unsupported 3-cation-layer Hf0.5Zr0.5O2 (101) slab cleaved from the tetragonal P42/nmc phase, indexed on a 3.6 × 3.6 × 5.2 Å cell, Hf and Zr in alternate planes, in-plane lattice relaxed, with areas as cut, bare / r²SCAN+rVV10 (remark: not checked against measurements; the film left that phase as it relaxed, and what it became depends on the search; the k-mesh can miss a band edge) / ionisation potential averaged over the two faces 7.61 eV / mean electron affinity of the two faces 3.21 eV / calculated E_gap (counting any surface states) 4.40 eV